r²SCAN-D4/SMD//B3LYP-D4 run on the aqueous reaction CH3C(O)OOH + SiH2(GeH3)2 → CH3COOH + SiH2(GeH3)(OGeH3), undissociated molecules at 1 mol/L in pure water, no explicit solvent (remark: checked against only a few measurements) finished: Gibbs energy of reaction at 25 °C = -401.4 kJ/mol
ωB97M-V/SMD//B3LYP-D4 run on aqueous cleavage of the Si-O bond of Si(OH)2-O in the ring Si(OH)2O(SiH2O)4 (a cluster model of SiO2) by H3PO4, 3 further explicit waters, etchant at 1 mol/L, associative path (remark: this method missed its lab check) finished: Gibbs energy barrier at 25 °C (largest rise from the reactants or any minimum reached first) = 64.5 kJ/mol, log10 of the Eyring rate per bond in s⁻¹ (25 °C, 1 mol/L of etchant) = 1.5, log10 of the second-order Eyring rate constant per bond in L mol⁻¹ s⁻¹ (25 °C, dilute limit) = 1.5
r²SCAN+rVV10 run on fluorinated (111) facet of bixbyite In2O3 carrying 3.4 F per square nanometre, ligand transfer F* + HCl → Cl* + HF, which hands Cl to a top In atom (originally bonded to 3 O and 3 F), 1.78 nm² cell (remark: not checked against measurements) finished: adsorption energy before reaction (negative if bound) = -0.22 eV, reaction energy (from the separated reactants to the separated products) = -0.39 eV, reaction energy (from the separated reactants to the adsorbed products, before desorption) = -1.49 eV, desorption energy of the gaseous product = 1.10 eV
optB88-vdW//rev-vdW-DF2 run on the reaction CH2NH* → CH2* + NH* on Ni/Si-terminated NiSi(111) (remark: not checked against measurements) finished: reaction energy (each species adsorbed separately) = -0.35 eV
PBEsol ΔSCF on r²SCAN+rVV10 geometries run on hydroxylated m-HfO2(-111) slab with 2.3 singly coordinated and 2.3 bridge-bonded OH groups per nm² of surface, C atom (in C10H24MoN3; bonded to N and 3 C; C-N 1.49 Å, C-C 1.53 to 1.54 Å) of the adsorbed product of the step O-H* + Mo(NtBu)2(NMe2)2 → O-Mo(NtBu)2(NMe2)* + HNMe2, coverage 0.76 per nm² (remark: not checked against measurements; the product may have lower forms) finished: core-level C 1s binding-energy shift (relative to C bonded to N and 3 C in gaseous Mo(NtBu)2(NMe2)2) = -0.38 eV
harmonic transition-state theory on optB88-vdW//rev-vdW-DF2 run on reaction Ti(cyclo[CCHCHCHCHCH])* → Ti* + cyclo[CCHCHCHCHCH]* on Si-terminated C49-TiSi2(021) (axes a < c < b) (remark: the same calculation in rev-vdW-DF2 missed its lab check on barriers) finished: log10 of the forward rate constant in s⁻¹ (200 °C) = -7.3, log10 of the forward rate constant in s⁻¹ (300 °C) = -3.7, log10 of the forward rate constant in s⁻¹ (400 °C) = -1.2, log10 of the backward rate constant in s⁻¹ (300 °C, per site at unit coverages) = 2.8
PBE0-D3(BJ)//ωB97X-D3(BJ) run on the gas-phase dissociative ionization e⁻ + ZrF4(OMe2) → ZrF4⁺ + Me2O + 2 e⁻ (remark: not checked against measurements) finished: thermochemical threshold energy at 0 K = 14.43 eV
r²SCAN+rVV10 run on SiCl4 adsorbed on the clean β-Mo2N(001) surface, coverage 0.69 per nm², intact (remark: this method missed its lab check; partly dissociated, with a bond stretched by over 18%; the surface is metastable, as it has a lower form; at best metastable, as a reacted form is lower in r2SCAN+rVV10) finished: adsorption energy (negative if bound) = -2.30 eV